Simulation summary

1. [Sn(NH2OH)(OH)(H2O)2]⁺(aq), distorted seesaw, singlet, ligand bound by 1 O on N, protonated at amine N; ligand, in any protonation state: hydroxylamine: ωB97M-V/SMD//B3LYP-D4 with no outer waters Wiberg bond order from Sn to the ligand's O on N 0.47, bond order between tin and coordinated OH⁻ from Wiberg analysis 0.60, WBI_min(Sn–OH2) 0.21, largest Sn–water Wiberg bond order 0.22